CrUB₄ in P6/mmm, hexagonal by DFT-PBE => density 9.98 g/cm³, energy above competing phases 89 meV/atom, cohesive energy 6.40 eV/atom, states at Fermi level 0.72 per eV per atom
ZnYSi in P6̄m2, hexagonal by r²SCAN+rVV10 => density 5.20 g/cm³, cohesive energy 4.35 eV/atom, states at Fermi level 0.383 per eV per atom
Hf2Ni3Ge4 in Cmce by DFT-r2SCAN => density 10.51 g/cm³, energy above competing phases 81 meV/atom, cohesive energy 5.20 eV/atom, states at Fermi level 0.42 per eV per atom
Rh₆CaSb₄ in P6̄m2, hexagonal by DFT-r2SCAN => density 9.54 g/cm³, energy above competing phases -15 meV/atom, cohesive energy 4.70 eV/atom, states at Fermi level 0.49 per eV per atom
Ga₂Ca₂As₂S in P3̄m1, trigonal by DFT-r2SCAN => density 4.15 g/cm³, energy above competing phases 2 meV/atom, cohesive energy 3.90 eV/atom
ZrPdRa₂O₆ in P3̄m1, trigonal by DFT-r2SCAN => density 7.44 g/cm³, cohesive energy 5.42 eV/atom
NaBiF₄ (sodium bismuth fluoride) in P3, trigonal by rev-vdW-DF2 => density 6.38 g/cm³, energy above competing phases -28 meV/atom
ScNaTe₂ in R3̄m, rhombohedral by r²SCAN+rVV10 => density 4.72 g/cm³, energy above competing phases -95 meV/atom, cohesive energy 4.00 eV/atom